r2SCAN meta-GGA gives an O atom (bonded to 1 In and 3 Ga; 3.04 Å from the defect) at an O vacancy holding one H (charge -1; as H on metal; the missing O was bonded to 1 In and 3 Ga; nearest metals In at 2.0 Å, Ga at 2.1 Å, Ga at 2.2 Å, Ga at 2.4 Å and Ga at 3.2 Å) in amorphous In-Ga oxide (In:Ga = 1:2) (remark: such values missed their lab check; a learned potential made the glass; metals trap two of the electrons, and in HSE06 such forms are almost never as stable as charge +1; the sign means little, as η is near 1) a nuclear quadrupole coupling constant C_Q of ¹⁷O of -1.87 MHz and a η (EFG) of 0.90.
DFT (PBEsol) predicts that polar orthorhombic (Pca21) ZrO2 with S on 3.12% of the anion sites (stress-free, Zr32O62S2 cell) (remark: not checked against measurements) has an isotropic aggregate bulk modulus, (KV + KR)/2 of 198 GPa and a Hill-averaged shear modulus of 95 GPa.
HSE06 hybrid DFT predicts that an N dangling bond (backed by three Ga) near the interface of SiO2 on the polar faces of Al0.25Ga0.75N (1.1 Å into the Al0.25Ga0.75N from interface 2, the N face, (000-1), of Al0.25Ga0.75N against SiO2) (remark: one site in one model; this method failed its lab check on Si and SiC) has an ET,vert(0→-1) − EV(Al0.25Ga0.75N) of 2.82 eV, a lattice relaxation energy following the vertical 0 → -1 transition of 0.83 eV, an ET,vert(-1→0) − EV(Al0.25Ga0.75N) of 1.17 eV, a lattice relaxation energy following the vertical -1 → 0 transition of 0.82 eV and a configuration coordinate displacement ΔQ for the 0/-1 transition of 3.5 amu^½ Å.
transition-state theory on rev-vdW-DF2//r2SCAN+rVV10 predicts that the reaction O-H* + Ru(dmpd)2 → O-Ru(dmpd)* + Hdmpd (Ru(dmpd)2 = bis(2,4-dimethylpentadienyl)ruthenium) at a full inhibitor layer of (dimethylamino)trimethylsilane (bound by SiMe3(NMe2) + H* → SiC3H9* + C2H7N; 2.8 per nm²) on amorphous SiO2 film surface with an areal OH density of 4.1/nm² (in-plane cell area 1.45 nm², pressure of the gas 10 Pa) (remark: not checked against measurements; from a constrained structure, not a true saddle; one patch of a glass that a learned potential made; the slab has a lower form; with estimated vibrations) has an Arrhenius activation energy of the reaction from the adsorbed state at 250 °C of 3.42 eV, a log10 of the rate constant from the adsorbed state in s⁻¹ at 250 °C of -19.4 and a log10 of the reaction probability per impingement at T = 250 °C of -34.4.
r2SCAN meta-GGA predicts that interstitial N in wurtzite ZnO [P63mc] (net spin 0 μB at charge +3 and 1 μB at charge +2) (remark: the same atoms are lower as another defect; a lower electronic state was found; one charge is never the lowest (negative U); one charge would lose its carrier to a band; such values missed their lab check) has a reorganization energy in charge state +3, from the optimized geometry of charge state +2 of 0.99 eV, a Huang–Rhys factor in charge state +3, starting from the geometry of charge state +2 of 39, an energy of the effective phonon mode at charge +3, 1D configuration coordinate for the +3/+2 transition of 22 meV and an energy of the effective phonon mode at charge +2, 1D configuration coordinate for the +3/+2 transition of 23 meV.
r2SCAN meta-GGA predicts that O on C's site next to interstitial H in 4H-SiC [P63mc] (4H polytype, charge +1, C1 symmetry, atom: the defect's H, with 2 Si as neighbours) (remark: the structure may be metastable in r2SCAN) has a Si–H–Si bond angle of 174 deg.
ωB97M-V/SMD//B3LYP-D4 with no outer waters predicts that the aqueous conversion of [BaCl(H2O)7]⁺ (distorted dodecahedral, singlet) to [BaCl(H2O)6]⁺ (pentagonal bipyramidal, singlet) (balanced by liquid water) (remark: not checked against measurements) has a ΔG° at 25 °C of 0.0 kJ mol⁻¹.
optB86b-vdW predicts that a 5-layer stack of WSe2 in AbA BcB CaC BcB CaC stacking (stacking sequence read from the bottom up, capital letters denote anions) (remark: not checked against measurements) has a difference in mean electrostatic potential at the atomic sites (layer 2 minus layer 1, counted from the bottom) of -41.1 mV, a difference in mean electrostatic potential at the atomic sites (layer 3 minus layer 2, counted from the bottom) of -49.1 mV, a difference in mean electrostatic potential at the atomic sites (layer 4 minus layer 3, counted from the bottom) of 47.5 mV and a difference in mean electrostatic potential at the atomic sites (layer 5 minus layer 4, counted from the bottom) of -57.2 mV.
r2SCAN+rVV10 gives one Kr atom in low-k organosilicate glass (SiCOH) with a 1:3 CH3:Si ratio (Si30C10O55H30 supercell) (solute at rest in its lowest-energy site in one amorphous cell, centred 3.23 Å from the nearest atom of the solute-free host, minimum solute–host separation r(Kr–H) = 3.25 Å) (remark: the glass is a bond-switching model) a highest harmonic eigenfrequency of the guest with the glass immobilised of 40 cm-1, a 2nd highest harmonic normal-mode frequency of the gas species with the glass network fixed of 30 cm-1 and a 3rd highest harmonic frequency of the guest (host atoms fixed) of 30 cm-1.
r2SCAN meta-GGA gives an O atom (bonded to 2 In and 1 Zn; to 2 In and 2 Zn without the defect; 3.78 Å from the defect) at an O vacancy holding two H (charge +2; as one H on metal and a hydroxyl; the missing O was bonded to 2 Ga and 1 Zn; nearest metals Ga at 1.8 Å, Zn at 1.9 Å, Ga at 2.4 Å, In at 2.8 Å and Zn at 3.6 Å) in InGaZnO4 (amorphous, quench rate = 270 K/ps) (remark: such values missed their lab check; a learned potential made the glass; includes a lasting rearrangement of the glass) a nuclear quadrupole coupling constant C_Q of ¹⁷O of 4.63 MHz and a η (EFG) of 0.20.
r2SCAN+rVV10 predicts that Hf-doped wurtzite AlN with Hf on 6.25% of cation sites and charge-compensating vacancies on 2.08% of cation sites ((0001) film, 0% epitaxial strain, one Al44Hf3N48 SQS supercell) (remark: the same calculation in HSE06 missed its lab check) has a calculated bandgap energy (counting any defect levels) of 3.18 eV.
HSE06 on r2SCAN geometries gives a Zn atom (bonded to 4 O; 3.14 Å from the defect) at an O vacancy holding two H (charge 0; as two H on metals; the missing O was bonded to 2 In and 2 Zn; nearest metals Zn at 2.0 Å, In at 2.1 Å, In at 2.2 Å, Zn at 2.5 Å and Zn at 3.4 Å) in amorphous In-Ga-Zn-O (In:Ga:Zn = 2:1:1) (remark: such values missed their lab check; a learned potential made the glass) a ⁶⁷Zn NQCC (C_Q) of -16.1 MHz.
r2SCAN-D4//ωB97X-D3(BJ) gives the gas-phase dissociative electron attachment e⁻ + Sn(NHMe)(NEtMe) → Sn(NEtMe)⁻ + NHMe (remark: not checked against measurements) a 0 K thermochemical threshold energy of 1.93 eV.
r2SCAN-D4//PBE0-D3(BJ) gives the gas-phase reaction SiF3(NiPr2) → SiHF3 + iPrN=CMe2 (remark: not checked against measurements) a single-step barrier height in enthalpy at 298 K of 255.1 kJ mol⁻¹.
HSE06 hybrid DFT gives a P dopant on an O site in m-HfO2 (most favourable atomic arrangement for each defect charge) (remark: not checked against measurements) a lowest principal value of the defect elastic dipole, q = +1, Fermi energy at the valence-band maximum (expansion positive) of 4.1 eV, an elastic dipole P_mid (intermediate eigenvalue, positive for outward expansion of the crystal), charge +1, EF = VBM of 12.0 eV and a largest principal value of the elastic dipole tensor in charge state +1 with the Fermi level at the VBM (positive for lattice expansion) of 19.3 eV.
rev-vdW-DF2 gives B–O bond scission of BO* to B* + O* over the Co/Si termination of CoSi(100) (remark: this method missed its lab check) an Ea from the adsorbed reactant of 1.63 eV.
r2SCAN meta-GGA gives H at the Σ5 (210)[001] symmetric tilt grain boundary in bcc Mo (one solute atom per 0.89 nm²) (remark: only its sign was checked against measurements) a solute-induced change in the work of separation per solute atom in the Rice-Wang model, solute staying where cleavage leaves it (negative = embrittling) of -0.56 eV and a solute-induced change in work of separation, without solute migration to a more stable surface site of -0.10 J/m^2.
CCSD(T)//ωB97X-D3(BJ) predicts that neutral loss of NH2 on electron ionization of gaseous RhCl2(NH2) (products: RhCl2⁺ + NH2 + 2 e⁻) (remark: not checked against measurements; some of this molecule's thresholds have a large triples correction; a ground state's spin is unsure) has a 0 K thermochemical threshold energy of 12.44 eV.
ωB97M-V//PBE0-D3(BJ) predicts that the gas-phase reaction Si(NEt2)4 → Si(NHEt)(NEt2)3 + C2H4 (remark: not checked against measurements) has a single-step barrier height in enthalpy at 298 K of 286.9 kJ mol⁻¹, a ΔG‡ (298 K, 1 bar), one step of 284 kJ mol⁻¹, a ΔG‡ (500 K, 1 bar), one step of 282 kJ mol⁻¹ and a ΔG‡ (700 K, 1 bar), one step of 281 kJ mol⁻¹.
r2SCAN meta-GGA predicts that an In atom (bonded to 5 O; 3.74 Å from the defect) at an O vacancy holding one H (charge -1; as H on metal; the missing O was bonded to 2 In and 1 Zn; nearest metals Ga at 1.1 Å, Zn at 1.8 Å, Zn at 2.0 Å, In at 3.3 Å and Zn at 3.4 Å) in amorphous In-Ga-Zn-O (In:Ga:Zn = 3:1:1) (remark: not checked against measurements; a learned potential made the glass; it may ionize in a larger cell; metals trap two of the electrons, and in HSE06 such forms are almost never as stable as charge +1; without the cell's charged background, about 0.2 eV higher per unit of positive charge; with the core hole its sign may differ) has an initial-state contribution to the In 1s binding energy shift from the average over In atoms in the defect-free film of -0.12 eV and an In 1s binding energy shift without final-state effects, relative to the same atom in the absence of the defect of -0.01 eV.
scalar-relativistic r2SCAN predicts that a pair of neutral Al and Mo atoms in vacuum (lowest electronic state found, unrestricted calculation) has a number of excess majority-spin electrons at a distance of 0.2 Å of 1, a number of excess majority-spin electrons at a distance of 0.25 Å of 1, a number of excess majority-spin electrons at a distance of 0.3 Å of 1, a number of excess majority-spin electrons at a distance of 0.35 Å of 1, a number of excess majority-spin electrons at a distance of 0.4 Å of 1 and a number of excess majority-spin electrons at a distance of 0.45 Å of 1.
harmonic transition-state theory on rev-vdW-DF2 gives the reaction CH2C* → CH2* + C* on Ir(111) (remark: this method missed its lab check on barriers; further bonds break past the saddle) a log10(k1/s⁻¹), forward step, T = 200 °C of -5.9, a log10(k1/s⁻¹), forward step, T = 300 °C of -2.6, a log10(k1/s⁻¹), forward step, T = 400 °C of -0.2 and a log10 of the reverse reaction rate per site in s⁻¹ at unit coverages and 300 °C of 2.7.
ωB97M-V//r2SCAN+rVV10 with a CCSD(T) cluster correction gives the etch step (*Si)2(*SiH)Si(OH) + HF(g) + HF(g) → (*Si)2(*SiH)SiF + HF(g) + H2O(g) (HF replacing OH, with a second HF as the proton's relay) on OH/H-terminated Si(100)-(2×1), one OH and one H per dimer, with the OH groups all on one side of the row (1.18 nm² supercell) (remark: r2SCAN+rVV10 missed its lab check on barriers; a barrierless path may exist; a higher saddle may lie on the way; the saddle covers only a later part of the step) an activation energy from the adsorbed state of 0.52 eV, a transition-state energy vs. reactants at infinite separation of -0.46 eV and an overall barrier height with desorption, max(Ej − Ei) for state j after state i of 0.82 eV.
PW6B95-D3(BJ)//ωB97X-D3(BJ) gives the gas-phase reaction Si(CH3)2(N(CH3)2)2 + Si(NH2)4 → Si(CH3)2(NH2)(N(CH3)2) + Si(NH2)3(N(CH3)2) (second reactant: a molecular model of an amino group; surface modeled: silicon nitride) (remark: not checked against measurements; one step's saddle wasn't found in DFT) a 298 K enthalpy of the transition structure for elementary step 1 of 2 on the singlet PES relative to infinitely separated reactants of 107.3 kJ mol⁻¹.
binary-encounter-Bethe (BEB) theory on Hartree-Fock orbitals with an ωB97M-V threshold gives gaseous GeF4 (name: germanium tetrafluoride) (remark: not checked against measurements; its ionization threshold is unsure) an electron-impact total ionization cross section (TICS) at 20 eV of 0.403 Å², an electron-impact total ionization cross section (TICS) at 30 eV of 2.27 Å², an electron-impact total ionization cross section (TICS) at 50 eV of 4.49 Å², an electron-impact total ionization cross section (TICS) at 70 eV of 5.52 Å², an electron-impact total ionization cross section (TICS) at 100 eV of 6.07 Å² and an electron-impact total ionization cross section (TICS) at 200 eV of 5.72 Å².
DFT (PBEsol) predicts that La-substituted wurtzite AlN (16.7% of all cation sites) with substitution limited to every second c-plane cation layer (variable-cell relaxation to zero stress, Al40La8N48 supercell) has an open-circuit longitudinal sound velocity along the c axis of 8.61 km s⁻¹.
RPBE//rev-vdW-DF2 predicts that the reaction Ru(C2H5)Cp(CO)2* → Ru(C2H5)(CO)2* + (Cp)* on Ru(0001) precovered with 7.5 NH per nm² (supercell area of 1.59 nm²) (remark: the clean surface's value is doubtful; it binds differently on the clean surface) has a change in apparent activation energy relative to the clean surface, both measured from the gas phase of 1.91 eV.
r2SCAN on HSE06 geometries gives an interstitial C atom in GaAs (charge +1, spin 1/2, about C2v symmetry, nucleus: Ga with 4 As at 2.44 to 2.45 Å, 6.21 Å from the atom with the most spin, mean of 2 alike) (remark: the isotropic part lacks core polarization; in a test radical the isotropic part was over 25% off the all-electron value) a gallium-69 contact hyperfine constant of 11.7 MHz and a Ga-69 dipolar hyperfine constant A_dip (A∥ = A_iso + 2A_dip) of 0.43 MHz.
RPBE on rescaled PBEsol geometries predicts that atomic sulfur adsorbed on the (111) surface of cubic Ag [Fm-3m] (close-packed A step (square microfacet), unreconstructed vicinal (557) surface, terrace width 14.1 Å, one S per 8.6 Å of step length) (remark: not checked against measurements; sensitive to the k-mesh) has an E_terrace − E_step (total energies at the most stable site of each kind, positive if the step is preferred) of 0.16 eV, a shift in step-edge energy per unit length for terrace-to-step transfer of sulfur of -18 meV/Å, a log10 enrichment factor of the preferred step site over the preferred terrace site from dilute-limit Boltzmann statistics at 25 °C of 2.8, a log10 enrichment factor of the preferred step site over the preferred terrace site from dilute-limit Boltzmann statistics at 200 °C of 1.7 and a log10 enrichment factor of the preferred step site over the preferred terrace site from dilute-limit Boltzmann statistics at 400 °C of 1.2.
LAK on r2SCAN geometries predicts that an O atom (bonded to 3 In; 2.53 Å from the defect) at interstitial H (charge -1; as H on metal; nearest metals In at 1.9 Å, In at 2.2 Å, In at 2.5 Å, In at 3.4 Å and In at 3.6 Å) in amorphous In-Ga-Zn-O (In:Ga:Zn = 10:1:1) (remark: such values missed their lab check; a learned potential made the glass; usually not the lowest form at this charge; includes a lasting rearrangement of the glass) has a nuclear quadrupole coupling constant C_Q of ¹⁷O of 5.12 MHz.
optB88-vdW//rev-vdW-DF2 predicts that CoCl2(ads) on CoAl(110) with Al/Co termination (remark: the same calculation in rev-vdW-DF2 missed its lab check on binding energies) has a harmonic ΔG_ads at 200 °C, 10 Pa of -1.61 eV, a harmonic ΔG_ads at 300 °C, 10 Pa of -1.35 eV and a harmonic ΔG_ads at 400 °C, 10 Pa of -1.08 eV.
r2SCAN+rVV10 predicts that the etch step *GeF2 + HF(g) → *GeF2-F + H (on 1 O) (HF splitting its H-F bond) on fluorinated rutile GeO2(110), with 5.6 terminal F and 5.6 bridging F per nm² (at a site with one Ge that starts bonded to O at 1.84, O at 1.84, O at 1.86, O at 1.86, F at 1.92 and F at 1.92 Å, 1.07 nm² cell) (remark: other bonds change too; sensitive to the slab's thickness) has a Ge-F distance at the transition state (a bond that the reaction forms) of 1.89 Å, a scissile F–H bond length in the transition structure of 1.18 Å and a lower bound on the wavenumber of the unstable (imaginary) mode at the TS of 775 cm-1.